| compound | symmetry | system | functional | remark | result |
|---|---|---|---|---|---|
| BaF2 | Fm-3m | CaF2-type, under pure shear stress on (001) along [100] | DFT (r2SCAN) | - | relative change in shear-plane spacing at 21% shear strain 1.2 %; relative change in shear-plane spacing at 24.5% shear strain 2.0 %; relative change in shear-plane spacing at 28% shear strain 3.0 % |
| GaAs:Sn (F-43m, N_Sn = 6.9×10²⁰ cm⁻³, 3.12% of As sites) | - | periodically repeated neutral dopants, lattice constants fixed at the undoped r2SCAN values, no SOC | DFT (r2SCAN) | not checked against measurements | retained spectral weight (unfolded band, Fermi surface) 67 %; relative Sn weight in the band's Fermi-surface states 14 %; percentage contribution of the replaced atom to the undoped band at the Fermi level 2.3 % |
| bare NiSi(010), in the setting Pnma, whose b is the shortest axis | - | Ta atom (bonded to 5 N) of intact adsorbed Ta(NMe2)5, coverage 0.44 per nm² | RPBE ΔSCF on r²SCAN+rVV10 geometries | its lab check passed, but had no case like this; the thin slab distorts; the surface is metastable, as it has a lower form; its calibration, in a metal, may not carry over; at best metastable, as a reacted form is lower; less sure for a transition metal in a compound | Ta 4f7/2 core-level binding energy (CLBE, Fermi-level reference, aligned to one measured peak) 24.86 eV |
| Zn vacancy with added 2 H near the interface of amorphous Al2O3 on ZnO(11-20) | - | distance from interface 1 into the ZnO: 2.3 Å | HISS | one site in one model; a metastable level in HSE06; the same calculation in HSE06 missed its lab check | +2/+1 trap level above the ZnO valence band edge 1.83 eV; +1/0 trap level above the ZnO valence band edge 0.66 eV |
| interstitial H near the interface of Si3N4 on the polar faces of GaN | - | 2.7 Å into the amorphous Si3N4 from interface 1, the Ga face, (0001), of GaN against Si3N4, bonded to 1 N at charge +2, bonded to 1 Si at charge -1 | HISS | one site in one model; shallow levels aren't counted; the defect moves or rebonds away from this site; its depth differs with its charge | stable charge state at the VBM of GaN 2 e; thermodynamically stable charge state at E_F = E_CBM in GaN -1 e |
| the product complex of the gas-phase ligand exchange Al(C2H5)F2 + Zn(C2H5)2 → Al(C2H5)2F + Zn(C2H5)F | - | singlet | PBE0-D3(BJ)//ωB97X-D3(BJ) | not checked against measurements | H(298 K) − ΣH(free reactants, 298 K) -93.6 kJ/mol |
| Ag interstitial in hydrogenated amorphous silicon carbonitride (a-SiCN:H, 39 at.% H) | - | q = 0, mean over supercells | DFT (r2SCAN) | the glass is a bond-switching model | Bader charge of Ag at the transition state of migration 0.06 e; saddle-point net spin moment for migration 1 μB; minimum Ag–neighbour separation at the saddle point of the migration path 2.05 Å; strain energy of the glass at the transition state of migration 0.13 eV |
| TaN | P-6m2 | interstitial Ge | RPBE on r²SCAN geometries | not checked against measurements; it pushes an atom of N off its site | Ge defect formation energy (reference: elemental bulk Ge) 9.53 eV |
| overall reaction TiBr4(g) + 2 SiH3Cl(g) = TiSi2(s) + 4 HBr(g) + 2 HCl(g) | - | - | ωB97M-V with measured sublimation enthalpies and rev-vdW-DF2's formation energy of the solid | this method missed its lab check | reaction enthalpy ΔH at T = 298 K 3.13 eV |
| HfO2 | Pca21 | Fe on the Hf site | hybrid DFT (HSE06) | this charge state isn't settled | nearest-neighbour distance d_NN of Fe (neighbour: O), charge -2 2.06 Å; Fe displacement from the ideal lattice site, charge state -2 0.15 Å; nearest-neighbour distance d_NN of Fe (neighbour: O), charge -4 1.92 Å; Fe displacement from the ideal lattice site, charge state -4 1.04 Å |
| aqueous-phase reaction Si(CH2NH2)(OH)2-OSiH3 + F⁻ breaking the Si-O bond (cluster model of a low-k film or silane monolayer) | - | 3 additional explicit water molecules, 1 M etchant, associative pathway, not the lowest path found | LC-ωPBE-D3(BJ)/SMD//B3LYP-D4 | this method missed its lab check | Gibbs free energy of activation ΔG‡ at 25 °C for the greatest climb from the reactants or any previously reached minimum 66.0 kJ/mol |
| clean Mo(110) surface | - | band of the antisymmetric C-H stretch of CH3 bonded to N (2 modes per cell) at the reacting site before the step NMe2* → MeN=CH2* + H* (earlier: NMe2 is adsorbed alone), A_cell = 1.1 nm² | r²SCAN+rVV10 | such values missed their lab check in r2SCAN+rVV10 | lowest harmonic frequency in the band 3024 1/cm; max. harmonic freq. in the band 3029 1/cm |
| prereaction complex for the ligand exchange Al(C2H5)(CH3)Cl(g) + Zn(C2H5)2(g) → Al(C2H5)2Cl(g) + Zn(C2H5)(CH3)(g) | - | spin-zero state | ωB97X-D3(BJ) | - | d(Al–C) for the bond broken by the reaction 1.95 Å; Mayer bond order of the Al–C bond broken in the reaction 1.15; d(Zn–C) for the bond broken by the reaction 2.17 Å; Mayer bond order of the Zn–C bond broken in the reaction 0.48; Al–C separation for the bond created by the reaction 2.12 Å; Mayer bond order (MBO) of the Al–C bond created during the reaction 0.59 |
| transition state of the gas-phase reaction MoH2Cp2 + Si(NH2)4 → MoH(NHSi(NH2)3)Cp2 + H2 | - | singlet path; second reactant: a molecular model of an amino group; surface modeled: silicon nitride | ωB97X-D3(BJ) | - | absolute frequency of the imaginary mode 565 1/cm; molybdenum–hydrogen interatomic distance for the additional bond joining the reactants 2.42 Å; Mayer bond order for the additional inter-reactant Mo-H bond 0.14; total Hirshfeld charge of the reactant 1 fragment -0.06 e |
| 3C-SiC (F-43m) with Zn on 3.12% of the Si sites (1.5×10²¹ cm⁻³) | - | periodic array of neutral dopants, at the undoped r2SCAN lattice, no spin-orbit coupling | HSE06 on r²SCAN geometries | not checked against measurements; its carriers are neither clearly free nor bound; the valence band edge is ill-defined | calculated E − E_VBM of the second-lowest minority-spin impurity band in the gap, band average 0.87 eV; calculated minimum of the second-lowest minority-spin dopant-induced band in the gap relative to the valence band maximum 0.72 eV; calculated maximum energy of the second-lowest minority-spin in-gap impurity band above the VBM 0.94 eV; occupation of the second minority-spin in-gap impurity band counted up from the lowest 0.0 %; percentage of the second-lowest minority-spin in-gap impurity band on Zn 16 %; contribution from atoms neighbouring the Zn impurity to the second-lowest-lying minority-spin defect band in the gap 40 % |
| (0001) face of wurtzite-structure ZnO after hydroxylation, carrying 5.6 OH bridges per nm² | - | C atom (in C2H5OZn; bonded to 3 H and C) of the adsorbed product of the step O-ZnEt* + H2O2 → O-Zn(OEt)* + H2O (earlier: ZnEt2 binds at O-H and loses Et as C2H6), surface coverage 0.92 nm⁻² | PBEsol ΔSCF on r²SCAN+rVV10 geometries | its lab check passed, but had no case like this; the slab has an unscreened polarization field; the slab's own field lowers the top's lines by roughly 0.2 eV against the substrate's; the product may have lower forms | C 1s BE (vs. E_vac of the adsorbate-free surface, one-point calibration to experiment) 288.21 eV |
| wurtzite AlN | P63mc | H interstitial defect complexed with Ge on the Al site, charge -1, spin 1/2, about Cs symmetry, nucleus: H with 1 Ge at 1.66 Å and 2 Al at 1.85 Å, part of the defect, 1.66 Å from the atom with the most spin | PBEsol on HSE06 geometries | this charge is never the stable one | ¹H isotropic hyperfine coupling constant 9.22 MHz; ¹H anisotropic hyperfine constant b (A∥ = a + 2b) 2.21 MHz; atomic spin population (Voronoi partitioning) 0.011 electrons |
| thermal IrAl ALD sequence IrCl(CO)3/purge/Al(CH3CH(CH2)CH3)3/purge on Al/Ir-terminated IrAl(110) | - | doses: 10 Pa for 2 s then 100 Pa for 10 s, with 5 s purges | a mean-field microkinetic model on r²SCAN+rVV10//rev-vdW-DF2 (worse than guessing on published processes) | this model missed its lab check; growth from the precursor alone may be false; the model has no sink for the precursor's carbon, so any that stays limits growth; saturation is unsure, as dense layers rebuild the surface; unlimited, CVD-like growth from an endless supply of gas, with solid C favoured; the amount may depend on the film's assumed reach | net growth per cycle of aluminum at a deposition temperature of 300 °C 22 atoms/nm²; net growth per cycle of iridium at a deposition temperature of 300 °C 30 atoms/nm² |
| gaseous MgCp(CF3) | - | name: (cyclopentadienyl)(trifluoromethyl)magnesium | binary-encounter-Bethe (BEB) theory on Hartree-Fock orbitals with an ωB97M-V threshold | not checked against measurements | total electron-impact ionization cross section at 70 eV 16.1 Å²; total electron-impact ionization cross section at 100 eV 16.2 Å²; total electron-impact ionization cross section at 200 eV 13.5 Å²; total electron-impact ionization cross section at 500 eV 8.31 Å²; total electron-impact ionization cross section at 1000 eV 5.14 Å² |
| a-SnO2 | - | reaction Sn-O + HCl → Sn-Cl + H-O of one molecule with one Sn-O bond, one site chosen for a low-lying TS, d(Sn–O) = 1.92 Å, ∠Sn–O–Sn = 140°, 6 O on the attacked Sn, 2 Sn on the leaving O | r²SCAN+rVV10 | a learned potential made the glass; the molecule falls apart with no barrier; the attacked bond doesn't fully break | calculated Γ-point band gap of the product supercell 1.09 eV |
| Ti5Si3 | P63/mcm | vacancy-mediated In diffusion, substitutional on the Ti site, paired with V_Ti | optB86b-vdW on r²SCAN geometries | not checked against measurements | E_b(solute–vacancy), with E_b > 0 for attraction 0.28 eV |
| ScCp3 adsorbed on Al/Sc-terminated Al3Sc(111) precovered with 2.5 (Cp) per nm² | - | lateral cell area: 2.03 nm² | rev-vdW-DF2 | the surface itself rearranges; an adsorbed state may be short-lived | q_Bader(ads) -0.17 e; adsorption-induced work function change -0.64 eV; highest adsorbate normal-mode frequency (harmonic approximation) 3196 1/cm |
| bilayer of BiTeCl (Te-Bi-Cl from the bottom) on BiTeCl (Cl-Bi-Te from the bottom) midway between AcB CbA and AcB AcB stacking | - | stacking written from the bottom layer up, anion sites capitalized | r²SCAN+rVV10 | not checked against measurements | ΔE vs. AcB CbA stacking 15.50 meV per unit cell; interlayer spacing d (between the facing atomic planes) 3.482 Å |
| amorphous In-Zn oxide (In:Zn = 1:5) | - | O atom (bonded to 4 Zn; 2.61 Å from the defect) at an O vacancy with one H 2.3 Å away (charge -1; as H on metal; the missing O was bonded to 1 In and 4 Zn; the metals nearest to the vacant site are Zn at 1.5 Å, Zn at 1.7 Å, Zn at 2.0 Å, Zn at 2.4 Å and In at 2.4 Å) | LAK on r²SCAN geometries | such values missed their lab check; a learned potential made the glass; it may ionize in a larger cell; metals trap two of the electrons, and in HSE06 such forms are almost never as stable as charge +1 | ¹⁷O NMR quadrupolar coupling parameter C_Q -2.74 MHz |
| amorphous Ga2O3 | - | O atom (bonded to 3 Ga; 2.72 Å from the defect) at interstitial H (charge -1; as a hydroxyl; nearest metals Ga at 2.4 Å, Ga at 2.4 Å, Ga at 2.6 Å, Ga at 2.6 Å and Ga at 2.6 Å) | DFT (r2SCAN) | such values missed their lab check; a learned potential made the glass; metals trap two of the electrons; includes a lasting rearrangement of the glass | ¹⁷O NMR quadrupolar coupling parameter C_Q 5.37 MHz; EFG tensor asymmetry 0.06 |
| alpha-quartz SiO2 | - | B interstitial defect, net spin moment: 1 μB for charge +2, 0 μB for charge +1, metastable defect configuration for charge +1 | hybrid DFT (HSE06) | one charge is never the lowest (negative U); such energies were too low in their lab check | E_em for electron capture at q = +2 (vertical, if radiative) 1.75 eV; Franck-Condon photoionization energy for electron release from charge +1 7.38 eV; vertical emission energy for radiative capture of a hole by the defect in charge state +1 0.44 eV; vertical absorption energy for exciting a valence band electron to the defect at charge +2 6.07 eV |
| HfB2 | P6/mmm | Mo migration by the interstitial mechanism | RPBE on r²SCAN geometries | not checked against measurements; a lower path may be missing | barrier to migration parallel to the (001) plane 2.18 eV; E_m (3D), upper bound 2.28 eV; activation energy for migration as a true interstitial, with no stop on a host atom's site 0.96 eV |
| MgZn3Se4 | P-43m | B on Mg's site, an ordered alloy | hybrid DFT (HSE06) | this method missed its lab check | maximum stable charge state 1 e; q_min (lowest stable charge state) 0.00 e |
| HCN adsorbate on D0₂₃-type ZrAl3(110), Al termination | - | - | rev-vdW-DF2 | - | nearest-neighbour C_ads–Al_surf distance 2.10 Å; nearest-neighbour C_ads–Zr_surf distance 2.37 Å; nearest-neighbour N_ads–Al_surf distance 1.92 Å; nearest-neighbour N_ads–Zr_surf distance 2.33 Å; d(C–H) in the adsorbate 1.11 Å; d(C–N) in the adsorbate 1.42 Å |
| isomerization of adsorbed cyclo[C(CH3)N(CH3)SiN(CH3)] to adsorbed SiN(C(CH3)(NCH3))(CH3) on the (0001) facet of Co | - | - | RPBE//rev-vdW-DF2 | not checked against measurements | reaction energy relative to isolated adsorbed species, without coadsorbate interactions -0.80 eV |
| TaN(001)–amorphous Al2O3–TaN(001) junction with O added at an areal density of 4.8 nm⁻² | - | N atom (bonded to 4 Ta at 2.06 to 2.38 Å and 1 La at 2.48 Å; bonded to the added La; in the electrode's outer plane) at La on Ta's site (0.8 Å outside the electrode's outer plane) in a stack | r²SCAN ΔSCF | atoms' shifts narrowly missed their lab check; one small model of the interface; the stack has a lower, rebuilt form; includes a wider rearrangement of the stack; atoms move off their sites | N 1s XPS peak position in binding energy (E_F = 0, calibrated to one measured peak) 396.97 eV; N 1s XPS chemical shift from the mean line of the electrode interior in the defect-free stack -1.18 eV |
| HfSiO4 | I41/amd | Y on the Hf site complexed with N on the O site, charge 0, spin 1, about Cs symmetry, nucleus: N with 1 Si at 1.77 Å, 1 Hf at 2.23 Å and 1 Y at 2.68 Å, part of the defect and with the most spin | hybrid DFT (HSE06) | - | ¹⁴N isotropic hyperfine coupling constant 19.5 MHz; axial part b of the ¹⁴N hyperfine interaction (A∥ = a_iso + 2b) -20.9 MHz; ¹⁴N nuclear quadrupole coupling constant -5.34 MHz; asymmetry parameter of the electric-field-gradient (EFG) tensor 0.00; atomic spin population (Voronoi partitioning) 1.688 electrons; PAW-sphere s spin population of the atom 0.036 electrons |